Simulation summary

formula; space group; theory; adsorption energy of whole NH3 in RPBE [eV]
CuAu-ordered In0.5Al0.5As(112); P-4m2, no. 115; RPBE; -1.04